Formula & Space group & System & Functional & Remark & Highest zone-center phonon [cm-1] \\
\hline
ε-Ag$_3$Sn & - & uniaxial strain ∥ [010]: +0.75% & DFT-HSE06 & without LO-TO splitting & 155 \\
orthorhombic ScSn$_2$ & Cmcm & - & DFT (LDA) & without LO-TO splitting & 227 \\
tetragonal AlBP$_2$ & P$\bar{4}$m2 & - & PET-OMat-S (machine-learned potential) & without LO-TO splitting & 691 \\
L12 Pt$_3$Cd & - & +1.6% (001) biaxial strain, out-of-plane dimension fixed & DFT-HSE06 & without LO-TO splitting & 178 \\
tetragonal LuZnSn$_2$ & P4/nmm & - & DFT-PBEsol & without LO-TO splitting & 168 \\
Cd2Mg2S3Se & Pmm2 & at 1 GPa & DFT-r2SCAN & without LO-TO splitting & 378 \\
tetragonal Ni$_4$Zn$_3$Al & I4/mmm & constrained to the Pt$_4$Zn$_3$Al lattice & DFT-HSE06 & without LO-TO splitting & 237 \\
monoclinic Sn$_5$GeSi$_3$C & Cm & at a pressure of 1 GPa & PET-MAD-S 1.6 (machine-learned potential) & without LO-TO splitting & 568 \\
AuGaSTe & I212121 & - & DFT-PBEsol & without LO-TO splitting & 299 \\
TaNbMo6 & P4/mmm & +1% biaxial strain in the (100) plane & DFT-PBEsol & without LO-TO splitting & 260 \\
trigonal LaScNi$_2$Sn$_2$ & P$\bar{3}$m1 & shear strain of +1.5% between the [11$\bar{2}$0] and [0001] directions & DFT-r2SCAN & without LO-TO splitting & 231 \\
monoclinic ordered K$_{0.4}$Li$_{0.6}$I & C2/m & shear strain of +3.6% between the [001] and [010] directions & DFT-PBEsol & without LO-TO splitting & 317 \\